Relaxed structures from a DFT study of interstitial O near the interface of orthorhombic Hf0.5Zr0.5O2(100) on amorphous SiO2

They can include metastable forms and reference structures, such as a clean host or a free molecule. Learned potentials proposed many of the starting structures, and made any amorphous part.

A periodic cell (Hf25O175Si37Zr25, charge -1, net moment 1 μB), relaxed in r2SCAN:
262
Lattice="11.3069 0 0 0.0483 11.343 0 0 0 25.8547" pbc="T T T"
O 2.92 5.992 0.081
O 6.693 1.146 0.195
O 9.308 1.948 0.249
O 5.02 7.551 0.167
O 0.381 6.832 0.309
O 7.293 8.879 0.281
O 4.938 4.188 0.37
Hf 3.305 9.128 0.597
Zr 9.147 4.154 0.941
Zr 2.475 1.743 1.04
Hf 1.16 5.01 0.984
Zr 11.275 8.787 0.983
O 3.039 11.062 1.135
Zr 4.691 5.87 1.312
Zr 6.786 10.738 1.267
Hf 5.948 2.882 1.394
Hf 8.291 7.425 1.395
Hf 10.419 0.692 1.451
O 10.942 3.684 1.81
O 6.655 6.226 1.845
O 1.826 8.38 1.815
O 8.697 10.854 1.874
O 4.286 1.856 1.954
O 7.72 3.427 2.438
O 0.895 1.16 2.504
O 2.036 3.442 2.504
O 9.971 7.998 2.503
O 3.16 5.652 2.599
O 8.949 5.67 2.578
O 4.184 8.035 2.568
O 5.476 10.26 2.604
O 11.048 10.296 2.585
O 6.526 1.183 2.76
O 0.705 6.087 2.948
O 5.298 4.197 3.002
O 7.521 8.623 3.006
O 9.773 1.699 3.146
O 3.036 10.927 3.265
Zr 2.457 7.429 3.55
Zr 0.267 2.939 3.633
Zr 4.717 0.661 3.702
Zr 7.093 5.213 3.653
Zr 9.244 9.747 3.68
Hf 7.969 1.887 4.041
Hf 3.423 4.156 4.007
Hf 10.334 6.384 3.983
Hf 5.627 8.684 3.951
Hf 1.184 10.973 4.003
O 10.312 4.307 4.527
O 5.807 6.605 4.459
O 1.222 8.854 4.461
O 3.541 2.099 4.564
O 8.084 11.156 4.565
O 0.492 1.369 5.065
O 7.293 3.63 5.07
O 2.766 5.89 5.095
O 9.579 8.161 5.05
O 5.042 10.43 5.123
O 8.472 5.91 5.22
O 3.93 8.17 5.229
O 10.701 10.461 5.244
O 1.676 3.633 5.257
O 6.174 1.365 5.355
O 4.691 4.335 5.735
O 0.184 6.585 5.729
O 6.95 8.879 5.693
O 9.16 2.085 5.803
O 2.404 11.133 5.775
Zr 0.081 8.693 6.244
Zr 2.315 1.873 6.306
Zr 9.113 4.161 6.3
Zr 4.577 6.424 6.256
Zr 6.856 10.944 6.311
Hf 10.367 0.699 6.622
Hf 1.371 5.208 6.649
Hf 8.127 7.496 6.581
Hf 3.648 9.753 6.622
Hf 5.849 2.96 6.675
O 6.432 6.294 7.11
O 1.928 8.593 7.12
O 4.142 1.8 7.233
O 10.955 4.039 7.179
O 8.688 10.895 7.199
O 0.816 1.199 7.628
O 9.897 8.02 7.644
O 7.619 3.501 7.735
O 3.148 5.723 7.692
O 5.41 10.295 7.712
O 8.785 5.756 7.846
O 11.049 10.274 7.816
O 4.284 8.048 7.861
O 6.536 1.219 8.002
O 2.001 3.453 7.961
O 7.517 8.621 8.346
O 5.236 4.018 8.444
O 0.756 6.317 8.36
O 3.066 10.876 8.401
O 9.766 1.811 8.451
Zr 6.941 5.292 8.913
Zr 2.509 7.489 8.875
Zr 9.227 9.794 8.887
Zr 4.754 0.699 8.989
Zr 0.181 2.948 8.962
Hf 1.213 10.891 9.143
Hf 10.214 6.488 9.179
Hf 5.697 8.771 9.302
Hf 7.932 1.992 9.359
Hf 3.422 4.103 9.363
O 1.207 8.825 9.647
O 5.684 6.672 9.695
O 10.304 4.42 9.832
O 3.536 2.03 10.03
O 8.293 11.336 10.003
O 0.64 1.274 10.125
O 9.61 8.215 10.245
O 2.727 5.884 10.273
O 5.142 10.52 10.302
O 7.294 3.763 10.422
O 8.406 6.043 10.406
O 10.716 10.444 10.364
O 3.889 8.268 10.564
O 6.191 1.511 10.661
O 1.597 3.606 10.659
O 11.314 6.607 11.029
O 7.021 9.008 10.963
O 4.656 4.357 11.079
O 2.24 10.881 11.141
O 9.159 2.268 11.165
Zr 0.15 8.73 11.446
Zr 2.172 1.602 11.536
Zr 9.039 4.339 11.496
Zr 4.452 6.465 11.468
Hf 9.977 0.465 11.671
Zr 6.743 11.014 11.711
Hf 8.242 7.616 11.841
Hf 1.225 5.325 11.87
Hf 5.891 3.089 12.12
O 6.392 6.433 12.168
O 1.839 8.28 12.304
Hf 3.356 9.573 12.315
O 10.861 4.047 12.535
O 0.254 1.527 12.617
O 8.468 11.171 12.633
O 3.003 5.852 12.861
O 9.902 8.229 12.887
O 3.454 0.993 12.996
O 8.78 5.859 13.005
O 10.978 10.383 12.952
O 5.178 10.414 13.122
O 6.064 1.311 13.176
O 7.437 3.853 13.23
O 4.622 7.787 13.214
O 1.88 3.299 13.314
Si 0.26 2.912 13.426
O 7.302 8.342 13.548
O 4.518 3.446 13.603
Si 6.119 7.292 13.586
Si 4.781 0.523 13.815
O 0.793 5.894 13.807
Si 10.343 9.326 14.019
Si 7.811 5.188 14.143
O 2.712 9.899 14.199
Si 3.154 3.532 14.419
Si 2.275 6.157 14.351
O 6.507 6.074 14.635
O 0.308 8.765 14.831
O 10.985 2.688 14.87
O 9.201 9.62 15.13
O 2.884 4.915 15.206
O 2.533 7.476 15.226
Si 1.879 8.965 15.199
O 4.721 0.644 15.447
O 2.862 2.375 15.52
O 8.706 4.938 15.463
O 0.326 0.268 15.938
Si 11.061 1.755 16.186
Si 4.075 1.799 16.416
O 9.524 7.322 16.393
O 5.097 3.061 16.601
Si 9.203 8.906 16.598
O 9.532 1.558 16.662
Si 9.431 5.735 16.682
O 1.77 9.575 16.724
O 10.837 5.003 17.026
Si 0.494 10.488 17.133
O 0.592 2.623 17.265
O 7.774 9.072 17.395
O 10.426 9.636 17.396
O 7.531 2.978 17.474
Si 6.049 3.456 17.844
O 3.611 1.379 17.924
Si 8.787 2.127 17.972
O 8.632 5.519 18.048
Si 11.168 3.81 18.09
O 6.078 5.045 18.184
O 0.653 0.037 18.469
O 9.844 3.098 18.743
O 8.262 0.879 18.834
Si 7.134 8.829 18.894
Si 7.352 5.713 18.972
O 5.555 2.597 19.126
O 0.819 4.347 19.248
O 7.303 7.28 19.267
O 5.553 9.066 19.254
Si 4.182 1.782 19.415
O 1.384 6.914 19.676
O 7.972 9.792 19.878
Si 0.373 10.992 20.002
O 0.781 9.451 20.097
Si 8.574 11.266 20.105
O 4.481 0.431 20.226
Si 1.251 5.435 20.335
O 7.549 4.915 20.352
O 10.137 11.151 20.381
O 3.304 2.671 20.46
O 3.218 8.641 20.492
Si 1.664 8.224 20.601
Si 4.814 8.754 20.692
O 1.119 0.636 20.989
O 2.681 5.093 20.988
O 5.137 4.36 21.253
O 7.828 0.598 21.369
O 5.369 7.401 21.382
Si 3.623 3.901 21.508
O 0.191 5.509 21.564
Si 6.684 4.511 21.652
Si 4.558 0.085 21.82
O 5.132 9.909 21.789
O 1.119 7.896 22.093
O 7.263 3.105 22.157
O 3.123 0.178 22.534
Si 1.585 0.685 22.531
Si 7.145 1.534 22.458
O 5.595 1.077 22.579
O 6.773 5.687 22.762
Si 0.524 6.54 22.783
Si 5.666 6.869 22.89
O 3.457 3.583 23.091
O 1.435 2.145 23.198
O 0.68 11.051 23.42
O 4.331 6.264 23.563
O 1.737 6.001 23.697
O 10.505 6.722 23.668
O 7.999 1.337 23.819
O 6.276 8.093 23.775
Si 2.566 2.789 24.214
Si 3.017 6.676 24.447
O 3.02 8.262 24.628
O 3.342 1.638 25.031
Si 0.52 10.968 25.019
Si 7.9 1.944 25.291
Si 10.267 6.443 25.267
Si 5.94 8.62 25.256
O 1.917 3.532 25.55
O 10.759 4.811 25.535
O 7.463 3.465 25.613
O 1.405 9.756 25.612
O 5.195 10.02 25.604
O 10.415 10.544 25.73
O 0.695 1.01 25.837
O 8.705 5.915 25.808
O 9.707 8.001 25.771

A periodic cell (Hf25O175Si37Zr25, charge +2), relaxed in r2SCAN:
262
Lattice="11.3069 0 0 0.0483 11.343 0 0 0 25.8547" pbc="T T T"
O 9.704 7.953 0.007
O 11.211 10.239 0.053
O 6.807 0.967 0.218
O 2.912 5.998 0.152
O 4.917 7.745 0.228
O 7.274 8.802 0.205
O 9.332 1.895 0.283
O 4.772 4.022 0.303
O 0.376 6.764 0.3
O 2.477 10.942 0.309
Zr 9.142 4.098 0.949
Zr 2.387 1.821 0.982
Hf 1.119 4.974 0.985
Hf 3.558 9.345 1.053
Zr 11.312 8.568 1.206
Zr 6.866 10.57 1.31
Hf 10.471 0.585 1.438
Zr 4.613 6.043 1.375
Hf 8.242 7.364 1.367
Hf 6.029 2.593 1.477
O 8.826 10.72 1.743
O 4.248 1.605 1.78
O 10.928 3.686 1.849
O 6.599 6.155 1.806
O 1.899 8.438 1.867
O 5.287 10.05 2.412
O 0.937 1.059 2.462
O 7.723 3.258 2.488
O 2.025 3.364 2.453
O 3.128 5.545 2.627
O 8.884 5.583 2.573
O 4.191 7.818 2.627
O 9.895 7.903 2.556
O 11.051 10.203 2.691
O 6.467 1.008 2.768
O 5.269 4.03 2.863
O 0.686 6.146 2.922
O 7.463 8.702 2.892
O 2.995 10.702 2.987
O 9.803 1.581 3.119
Zr 4.553 0.465 3.647
Zr 0.251 2.83 3.645
Zr 2.407 7.313 3.643
Zr 7.076 5.085 3.656
Zr 9.289 9.677 3.729
Hf 3.422 4.058 4.012
Hf 10.296 6.289 4.027
Hf 5.667 8.575 3.979
Hf 1.246 10.868 4
Hf 7.987 1.78 4.081
O 3.51 1.98 4.449
O 5.831 6.505 4.42
O 10.332 4.228 4.515
O 1.246 8.779 4.49
O 8.088 11.069 4.516
O 0.515 1.263 5.047
O 5.074 10.319 5.037
O 7.295 3.543 5.065
O 2.763 5.793 5.108
O 9.571 8.075 5.056
O 1.69 3.54 5.227
O 8.469 5.815 5.21
O 3.948 8.066 5.238
O 10.726 10.366 5.276
O 6.207 1.273 5.354
O 6.968 8.78 5.644
O 4.711 4.232 5.664
O 0.198 6.508 5.702
O 2.514 11.075 5.684
O 9.186 2.001 5.769
Zr 2.318 1.791 6.309
Zr 9.112 4.078 6.325
Zr 4.58 6.326 6.286
Zr 0.077 8.613 6.294
Zr 6.861 10.872 6.316
Hf 10.383 0.615 6.644
Hf 8.127 7.41 6.606
Hf 3.658 9.664 6.629
Hf 5.866 2.862 6.678
Hf 1.369 5.119 6.668
O 6.437 6.208 7.088
O 1.937 8.545 7.118
O 4.147 1.724 7.186
O 10.958 3.961 7.163
O 8.694 10.815 7.165
O 0.849 1.107 7.615
O 9.9 7.936 7.644
O 7.635 3.415 7.726
O 3.157 5.642 7.681
O 5.415 10.216 7.673
O 8.787 5.678 7.842
O 11.046 10.204 7.839
O 1.999 3.382 7.939
O 4.29 7.963 7.853
O 6.535 1.144 7.992
O 0.761 6.257 8.335
O 7.515 8.554 8.313
O 9.778 1.735 8.427
O 5.24 3.946 8.409
O 3.072 10.799 8.367
Zr 6.948 5.207 8.929
Zr 2.517 7.42 8.89
Zr 9.221 9.732 8.907
Zr 4.758 0.627 8.992
Zr 0.187 2.877 8.977
Hf 10.223 6.412 9.194
Hf 1.231 10.822 9.167
Hf 5.706 8.696 9.303
Hf 7.941 1.917 9.372
Hf 3.432 4.024 9.366
O 5.704 6.603 9.675
O 1.218 8.759 9.651
O 10.318 4.352 9.824
O 3.532 1.959 9.988
O 8.28 11.264 9.962
O 0.624 1.207 10.133
O 9.617 8.148 10.236
O 2.734 5.815 10.257
O 5.143 10.448 10.29
O 7.308 3.696 10.419
O 8.421 5.972 10.404
O 10.72 10.375 10.376
O 3.897 8.195 10.535
O 6.194 1.446 10.648
O 1.612 3.537 10.637
O 7.039 8.946 10.934
O 11.328 6.548 11.022
O 4.673 4.292 11.051
O 2.27 10.838 11.117
O 9.176 2.201 11.151
Zr 2.189 1.551 11.543
Zr 9.047 4.278 11.517
Zr 4.462 6.396 11.46
Zr 0.147 8.669 11.463
Hf 10.033 0.419 11.688
Zr 6.761 10.96 11.712
Hf 8.258 7.556 11.839
Hf 1.242 5.26 11.869
Hf 5.914 3.043 12.143
O 6.397 6.393 12.155
O 1.871 8.233 12.276
Hf 3.403 9.527 12.298
O 10.878 3.993 12.525
O 0.289 1.482 12.638
O 8.495 11.111 12.597
O 3.018 5.811 12.847
O 9.899 8.195 12.889
O 3.498 0.97 12.969
O 8.791 5.82 13.002
O 11.003 10.327 12.955
O 5.197 10.384 13.126
O 6.108 1.267 13.165
O 7.46 3.825 13.241
O 4.628 7.765 13.174
O 1.903 3.282 13.283
Si 0.288 2.876 13.44
O 7.296 8.325 13.516
O 4.536 3.42 13.586
Si 6.117 7.262 13.571
Si 4.815 0.503 13.818
O 0.808 5.873 13.784
Si 10.348 9.285 14.037
O 2.696 9.859 14.143
Si 7.827 5.169 14.166
Si 2.29 6.127 14.343
Si 3.169 3.505 14.408
O 6.507 6.056 14.621
O 0.323 8.705 14.815
O 11.032 2.693 14.888
O 9.219 9.615 15.14
O 2.894 4.886 15.192
O 2.564 7.451 15.196
Si 1.888 8.929 15.182
O 4.76 0.665 15.437
O 2.859 2.338 15.485
O 8.707 4.982 15.496
O 0.361 0.289 15.976
Si 11.059 1.761 16.214
Si 4.096 1.828 16.396
O 9.535 7.358 16.431
O 5.05 3.15 16.547
O 9.507 1.571 16.616
Si 9.233 8.946 16.639
Si 9.424 5.775 16.732
O 1.815 9.563 16.685
O 10.817 5.013 17.053
Si 0.571 10.495 17.148
O 0.552 2.623 17.322
O 7.493 3.085 17.331
O 7.813 9.147 17.438
O 10.482 9.674 17.397
Si 6.031 3.59 17.761
O 3.659 1.403 17.901
Si 8.694 2.178 17.872
Si 11.095 3.81 18.121
O 6.09 5.169 18.147
O 8.636 5.593 18.113
O 0.896 11.317 18.505
O 8.064 0.953 18.701
O 9.74 3.106 18.708
Si 7.098 8.925 18.908
Si 7.334 5.818 19.003
O 5.546 2.764 19.065
O 5.483 9.096 19.182
O 0.696 4.332 19.323
O 7.303 7.386 19.319
Si 4.241 1.861 19.365
O 1.28 6.925 19.678
O 7.83 9.956 19.918
Si 8.46 0.074 19.991
Si 0.328 10.964 19.977
O 0.531 9.386 20.121
O 10.09 11.306 20.095
O 4.693 0.547 20.165
Si 1.178 5.452 20.346
O 3.285 2.672 20.418
O 7.475 5.044 20.411
O 3.082 8.774 20.394
Si 1.556 8.252 20.571
Si 4.69 8.823 20.59
O 2.65 5.134 20.912
O 1.035 0.46 21.123
O 5.086 4.368 21.243
O 7.985 0.88 21.287
O 5.164 7.451 21.326
Si 3.567 3.933 21.428
O 0.198 5.517 21.644
Si 4.699 0.168 21.74
Si 6.601 4.622 21.693
O 5.077 9.941 21.707
O 1.121 7.926 22.109
O 7.232 3.271 22.296
O 3.284 0.412 22.438
Si 7.241 1.672 22.438
Si 1.706 0.635 22.559
O 5.749 1.07 22.575
O 6.529 5.804 22.811
Si 0.478 6.605 22.812
Si 5.474 7.031 22.854
O 3.34 3.718 23.038
O 1.413 2.096 23.209
O 4.11 6.676 23.655
O 10.426 6.749 23.676
O 6.155 8.243 23.715
O 1.203 10.896 23.653
O 8.09 1.406 23.804
O 1.627 6.17 23.857
Si 2.509 2.874 24.138
Si 2.828 6.929 24.644
O 3.412 1.831 25
O 2.644 8.463 25.148
Si 5.88 8.717 25.207
Si 1.129 11.078 25.236
Si 7.938 1.859 25.309
Si 10.217 6.416 25.254
O 5.349 4.924 25.4
O 1.867 3.571 25.52
O 10.706 4.777 25.547
O 5.243 10.146 25.631
O 7.367 3.328 25.748
O 0.599 1.206 25.777
O 8.655 5.862 25.794

A periodic cell (Hf25O175Si37Zr25), relaxed in r2SCAN:
262
Lattice="11.3069 0 0 0.0483 11.343 0 0 0 25.8547" pbc="T T T"
O 5.183 4.236 0.044
O 9.695 8.002 0
O 11.231 10.275 0.047
O 6.727 1.084 0.157
O 2.893 6.022 0.171
O 4.945 7.655 0.217
O 9.325 1.849 0.28
O 0.337 6.765 0.311
O 7.268 8.841 0.257
O 2.495 10.946 0.366
Zr 2.489 1.887 0.909
O 4.061 3.784 0.892
Zr 9.106 4.123 0.937
Hf 1.072 4.944 0.892
Hf 3.575 9.326 1.077
Zr 11.318 8.595 1.188
Zr 4.624 5.889 1.342
Zr 6.846 10.705 1.266
Hf 10.5 0.608 1.435
Hf 5.871 2.744 1.393
Hf 8.241 7.402 1.4
O 8.809 10.736 1.734
O 4.284 1.415 1.754
O 10.922 3.685 1.808
O 6.59 6.2 1.857
O 1.886 8.441 1.882
O 7.691 3.31 2.419
O 2.03 3.429 2.427
O 5.358 10.061 2.414
O 0.982 1.086 2.46
O 8.906 5.609 2.574
O 4.201 7.874 2.629
O 9.933 7.923 2.553
O 6.495 1.047 2.735
O 3.245 5.606 2.742
O 11.055 10.232 2.684
O 0.725 6.136 2.939
O 5.334 4.019 3.017
O 7.513 8.649 2.98
O 3.033 10.648 3.042
O 9.812 1.615 3.106
Zr 4.605 0.478 3.633
Zr 0.286 2.85 3.604
Zr 2.437 7.337 3.631
Zr 7.088 5.111 3.651
Zr 9.288 9.693 3.721
Hf 7.972 1.814 4.016
Hf 3.44 4.078 4.042
Hf 10.332 6.297 4.01
Hf 5.679 8.572 3.965
Hf 1.272 10.883 3.979
O 3.504 1.978 4.431
O 10.347 4.233 4.503
O 5.839 6.518 4.473
O 1.243 8.791 4.502
O 8.097 11.097 4.509
O 0.526 1.285 5.034
O 5.09 10.318 5.038
O 7.316 3.553 5.063
O 9.59 8.09 5.056
O 1.699 3.554 5.232
O 2.758 5.818 5.161
O 8.49 5.825 5.219
O 3.954 8.079 5.248
O 6.196 1.29 5.332
O 10.729 10.387 5.27
O 4.698 4.243 5.72
O 0.19 6.512 5.726
O 6.983 8.801 5.674
O 2.502 11.082 5.709
O 9.182 2.009 5.758
Zr 2.324 1.799 6.29
Zr 9.129 4.08 6.3
Zr 4.588 6.346 6.291
Zr 0.089 8.629 6.275
Zr 6.873 10.886 6.291
Hf 10.387 0.633 6.613
Hf 8.145 7.419 6.592
Hf 3.67 9.676 6.615
Hf 5.883 2.872 6.666
Hf 1.383 5.134 6.671
O 6.45 6.221 7.107
O 1.948 8.55 7.126
O 4.159 1.729 7.178
O 10.97 3.963 7.163
O 8.702 10.827 7.165
O 0.849 1.124 7.605
O 9.909 7.953 7.648
O 7.647 3.43 7.727
O 3.172 5.649 7.718
O 5.424 10.232 7.664
O 8.802 5.686 7.846
O 11.057 10.216 7.83
O 2.013 3.389 7.943
O 4.301 7.978 7.859
O 6.551 1.157 7.981
O 7.531 8.56 8.327
O 9.785 1.746 8.429
O 5.258 3.942 8.428
O 0.772 6.263 8.352
O 3.082 10.81 8.376
Zr 6.959 5.221 8.919
Zr 2.526 7.437 8.89
Zr 9.235 9.742 8.891
Zr 4.766 0.643 8.97
Zr 0.194 2.887 8.961
Hf 10.226 6.429 9.188
Hf 1.236 10.829 9.151
Hf 5.721 8.709 9.294
Hf 7.951 1.933 9.359
Hf 3.441 4.048 9.356
O 1.221 8.77 9.649
O 5.708 6.611 9.684
O 10.322 4.361 9.823
O 3.542 1.97 9.989
O 8.295 11.279 9.969
O 0.645 1.216 10.121
O 9.622 8.163 10.241
O 2.739 5.833 10.273
O 5.17 10.466 10.265
O 7.316 3.709 10.424
O 8.426 5.987 10.408
O 10.729 10.389 10.37
O 3.908 8.213 10.545
O 6.202 1.463 10.637
O 1.617 3.552 10.636
O 7.039 8.955 10.944
O 11.325 6.554 11.027
O 4.675 4.304 11.059
O 2.274 10.84 11.128
O 9.182 2.213 11.153
Zr 2.197 1.56 11.524
Zr 9.06 4.291 11.506
Zr 4.471 6.413 11.46
Zr 0.159 8.676 11.457
Hf 10.022 0.422 11.679
Zr 6.766 10.969 11.689
Hf 8.259 7.571 11.843
Hf 1.25 5.277 11.865
Hf 5.924 3.055 12.121
O 6.406 6.393 12.162
O 1.858 8.232 12.292
Hf 3.381 9.52 12.313
O 10.884 4.002 12.523
O 0.289 1.489 12.626
O 8.493 11.116 12.601
O 3.027 5.815 12.853
O 9.911 8.199 12.892
O 3.498 0.99 12.969
O 8.799 5.823 13.008
O 11.004 10.343 12.958
O 6.112 1.276 13.15
O 5.196 10.392 13.102
O 7.467 3.824 13.243
O 4.636 7.763 13.19
O 1.911 3.285 13.277
Si 0.297 2.882 13.424
O 7.313 8.31 13.535
O 4.551 3.425 13.589
Si 6.128 7.261 13.577
Si 4.819 0.509 13.792
O 0.813 5.863 13.789
Si 10.356 9.293 14.029
Si 7.829 5.169 14.159
O 2.723 9.873 14.175
Si 2.292 6.128 14.34
Si 3.178 3.513 14.396
O 6.506 6.045 14.626
O 0.326 8.723 14.826
O 11.051 2.696 14.881
O 9.221 9.609 15.137
O 2.9 4.887 15.193
O 2.559 7.45 15.204
Si 1.897 8.935 15.182
O 4.779 0.669 15.417
O 2.866 2.342 15.477
O 8.706 4.982 15.499
O 0.372 0.284 15.964
Si 11.072 1.757 16.196
Si 4.108 1.825 16.37
O 5.052 3.155 16.539
O 9.532 7.351 16.454
O 9.516 1.558 16.591
Si 9.229 8.942 16.632
Si 9.422 5.765 16.737
O 1.811 9.553 16.698
O 10.815 5 17.061
Si 0.568 10.49 17.139
O 0.55 2.614 17.321
O 7.499 3.066 17.3
O 7.805 9.142 17.433
O 10.472 9.679 17.392
Si 6.043 3.576 17.747
Si 8.693 2.152 17.845
O 3.683 1.378 17.873
Si 11.082 3.791 18.124
O 8.644 5.566 18.125
O 6.104 5.15 18.155
O 0.876 11.328 18.492
O 8.062 0.923 18.667
O 9.727 3.075 18.697
Si 7.084 8.906 18.899
O 5.574 2.733 19.043
Si 7.344 5.8 19.017
O 5.467 9.05 19.176
Si 4.264 1.835 19.336
O 7.319 7.373 19.308
O 0.651 4.301 19.353
O 1.244 6.888 19.666
O 7.791 9.95 19.913
Si 8.443 0.057 19.974
O 0.538 9.348 20.036
Si 0.312 10.928 19.953
O 4.726 0.526 20.137
O 10.069 11.247 20.071
O 3.291 2.654 20.36
O 7.477 5.049 20.436
Si 1.166 5.425 20.358
O 3.079 8.704 20.383
Si 1.54 8.22 20.545
Si 4.685 8.778 20.596
O 2.664 5.117 20.845
O 1 0.383 21.126
O 5.089 4.339 21.2
O 7.986 0.886 21.258
O 5.198 7.431 21.344
Si 3.565 3.911 21.384
Si 4.693 0.15 21.717
Si 6.585 4.601 21.705
O 0.225 5.5 21.68
O 5.049 9.919 21.694
O 1.077 7.938 22.078
O 7.219 3.242 22.284
O 3.267 0.427 22.362
Si 7.244 1.644 22.439
Si 1.691 0.627 22.546
O 5.756 1.028 22.559
O 6.493 5.757 22.841
Si 0.469 6.624 22.831
Si 5.47 7.018 22.892
O 3.311 3.696 22.972
O 1.353 2.112 23.093
O 4.089 6.694 23.651
O 10.407 6.781 23.671
O 6.185 8.215 23.745
O 1.251 10.912 23.681
O 8.1 1.369 23.789
O 1.622 6.234 23.876
Si 2.44 2.869 24.063
Si 2.839 6.968 24.676
O 3.29 1.782 24.899
O 2.662 8.495 25.174
Si 5.891 8.678 25.249
Si 7.948 1.894 25.286
Si 10.18 6.455 25.259
Si 1.178 11.109 25.269
O 1.769 3.616 25.373
O 10.655 4.8 25.497
O 7.492 3.405 25.623
O 5.224 10.109 25.629
O 0.635 1.237 25.792
O 8.629 5.918 25.81
